Simulation summary

anatase TiO2(001) hydroxylated to 4.7 terminal OH groups/nm², Ti atom (in Br2Ti; bonded to 2 Br, and to 2 O of the surface) of the adsorbed product of the step O-H* + O-TiBr3* → (O)2TiBr2* + HBr (earlier: TiBr4 binds at O-H and loses Br as HBr), surface coverage 0.78 nm⁻²
functional: PBEsol ΔSCF on r2SCAN+rVV10 geometries
remark: its lab check passed, but had no case like this; the real surface's full reconstruction is left out; its calibration, in a metal, may not carry over; the product may have lower forms; less sure for a transition metal in a compound
Ti 2p3/2 binding energy (referenced to the vacuum level of the adsorbate-free surface, calibrated to one measured line): 462.49 eV

bare TiN(100) surface, surface Ti atom (bonded to H and 5 N, and to Si of the adsorbate; 0.1 Å below the adsorbate-free surface's top heavy atom) beside intact adsorbed SiH3, surface coverage 0.86 nm⁻²
functional: PBEsol ΔSCF on r2SCAN+rVV10 geometries
remark: its lab check passed, but had no case like this; its calibration, in a metal, may not carry over
BE(Ti 2p3/2) relative to the Fermi edge with single-line experimental calibration: 454.86 eV